Computed values

We ran PBEsol ΔSCF on r2SCAN geometries on Hg substituting for Zr in baddeleyite (ZrO₂) (charge -2, atom: Zr with 7 O at 1.96 to 2.33 Å, 3.9 Å from the defect) (remark: such values missed their lab check, which had only other elements) and found that its Zr 3d core-level shift (CLS) referenced to the ideal bulk crystal is -0.54 eV.